| Compound | Symmetry | System | observed | Functional | Remark | Electron affinity [eV] |
|---|---|---|---|---|---|---|
| PbCdSeTe(11-20) slab | R3m | 6.4-Å-thick slab | - | PBEsol | - | 3.38 |
| Al2SeS | Pmn21 | (100) surface, 9.4 Å film | - | HSE06@PBE | - | 3.88 |
| GeSb2S2Te2 | - | sheet | - | PBE | doubtful | 5.02 |
| zinc-blende GaBi(110) slab | - | 13.4-Å-thick slab | - | r2SCAN | - | 4.05 |
| MoSTe | R3m | sheet, 1 layer | - | r²SCAN+D3(BJ) | doubtful | 3.40 |
| GeSiN2O | P21 | (100) surface, 4.8 Å film | - | PBE0@PBE | - | 3.37 |
| CdSe | - | (10-10) film, about 11 Å thick, with S for the outermost Se | - | PBEsol | - | 4.63 |
| MgSnAs$_2$(11-20) slab | R3m | 8.6-Å-thick slab | - | PBE | - | 4.52 |
| 1T-SnSSe | - | atomically thin sheet, 3-layer slab | - | PBE+D3(BJ) | doubtful | 5.72 |
| AlB$_2$P$_2$As(11-20) slab | P3m1 | 3.5-Å-thick slab | - | r²SCAN+D3(BJ) | - | 4.06 |
| K2NiF4-type Ba$_2$SnO$_4$(001) slab | - | 13.3-Å-thick slab | - | HSE06@PBE | - | 1.07 |
| iridarsenite (IrAs$_2$) | - | (010) facet, 6.1-Å-thick slab | - | HSE06@PBE | - | 4.45 |
| ordered Cs$_{0.5}$Li$_{0.5}$Br(100) slab | P4/nmm | 7.8-Å-thick slab | - | PBE | - | 1.76 |
| wurtzite AlP(11-20) slab | - | 11.7-Å-thick slab | - | PBE | - | 3.89 |
| ordered Mg$_{0.25}$Cd$_{0.5}$Zn$_{0.25}$S(010) slab | Cm | 4.0-Å-thick slab | - | PBEsol | - | 3.56 |
| ordered Mg$_{0.5}$Zn$_{0.5}$O(11-20) slab | R3m | 9.8-Å-thick slab | - | PBE0@PBE | - | 3.15 |
| SnGe$_2$STe$_2$(010) slab | Cm | 8.4-Å-thick slab | - | LDA | - | 4.19 |
| WMo$_2$Se$_6$ | Cm | atomically thin sheet, 2-layer slab | - | PBE+D3(BJ) | doubtful | 3.86 |
| La$_2$OS$_2$(010) slab | Pnma | 8.2-Å-thick slab | - | PBE | - | 2.15 |
| ordered Si$_{0.5}$Ge$_{0.25}$Sn$_{0.25}$(11-20) slab | R3m | H-passivated thin film, t = 4.1 Å | - | PBEsol | - | 3.06 |
| CsSbO$_2$(001) slab | C2/c | 9.4-Å-thick slab | - | HSE06@PBE | - | 1.65 |
| InAlO$_3$(11-20) slab | R3c | 7.7-Å-thick slab | - | PBEsol | - | 4.83 |
| AgCuIn2S4 | I-4 | (100) surface, 11.2 Å film | - | PBE+D3(BJ) | - | 4.01 |
| 3R-MoS$_2$ | - | atomically thin sheet, 1 layer thick | MoS2 (P63/mmc): electron affinity 4 eV | PBE+D2 | - | 4.13 |